{"compound": "CaClI", "space_group": "C2/m", "system": "-1.5% uniaxial strain along [001]", "method": "PBEsol+D3", "volume [Å³ per atom]": 31.8}
{"compound": "WRuCoPd", "space_group": "Pmmm", "method": "r²SCAN+rVV10", "remark": "doubtful: it includes the strain energy of another functional's geometry", "energy of formation [eV per atom]": 0.09}
{"compound": "LiZrPtGa", "space_group": "F4̄3m, no. 216", "system": "biaxially strained by +3% in the (001) plane", "method": "DFT-r2SCAN", "volume [Å³ per atom]": 16.1}
{"compound": "Ge₂N₂O", "space_group": "Cmc2₁, no. 36", "system": "+2% [010] uniaxial strain", "method": "BLYP", "energy relative to the unstrained cell [meV/atom]": 2.293, "uniaxial stress, positive in tension [GPa]": 2.402}
{"compound": "BaCaMg", "space_group": "I4mm, no. 107", "system": "biaxially strained by +2% in the (110) plane", "method": "DFT-HSE06", "remark": "without LO-TO splitting", "top optical phonon [cm⁻¹]": 177}
{"compound": "ordered Zn₀.₄Cd₀.₆S₀.₂Se₀.₈", "space_group": "Imm2, no. 44", "system": "biaxially strained by -0.75% in the (001) plane", "method": "optB88-vdW", "calculated band gap [eV]": 0.69}
{"compound": "potassium hexafluoroiodate", "space_group": "R3̄, no. 148", "method": "r²SCAN+D3(BJ)-ATM", "remark": "without LO-TO splitting", "top optical phonon [cm⁻¹]": 570}
{"compound": "potassium indium tungstate", "space_group": "P3̄m1, no. 164", "system": "constrained to the RbInW₂O₈ lattice", "method": "DFT-r2SCAN", "static permittivity": 7.7}
{"compound": "IGZO", "space_group": "R3m, no. 160", "method": "DFT-HSE06", "calculated band gap [eV]": 3.01, "lab value": "InGaZnO4 (phase not stated): band gap 3.4 eV"}
{"compound": "LuTaC₂", "space_group": "R3̄m, no. 166", "method": "DFT-HSE06", "calculated band gap [eV]": 0.00}
{"compound": "Zn₂BC₂", "space_group": "I4/mmm, no. 139", "method": "DFT-HSE06", "calculated band gap [eV]": 0.00}
{"compound": "ScPtNiIn", "space_group": "I4̄m2, no. 119", "method": "MACE-MPA-0 (machine-learned potential)", "highest zone-centre vibration of the computed cell [cm⁻¹]": 216.9}
{"compound": "tetragonal YC2", "space_group": "I4/mmm", "system": "-1% uniaxial strain along [110]", "method": "DFT-PBEsol", "lowest optical phonon at the zone centre (negative if imaginary) [cm⁻¹]": 334.2}
{"compound": "BaPtSnSi₂", "space_group": "I4mm, no. 107", "method": "DFT-PBEsol", "elastic constant C33 [GPa]": 145.4, "elastic constant C44 [GPa]": 50.10, "highest zone-centre vibration of the computed cell [cm⁻¹]": 292.4, "energy of mixing from BaPtSn3 and BaPtSi3 in the I4mm structure [meV/atom]": 44.89, "Poisson's ratio (Hill average)": 0.282, "longitudinal speed of sound in a polycrystal [km/s]": 4.409}
{"compound": "ordered AgInS₀.₅Se₁.₅", "space_group": "C2, no. 5", "method": "HISS", "calculated band gap [eV]": 1.58}
{"compound": "ordered Sc₀.₅In₀.₂₅Al₀.₂₅N", "space_group": "Cmmm, no. 65", "method": "DFT-PBEsol", "remark": "doubtful", "static permittivity": 45.7}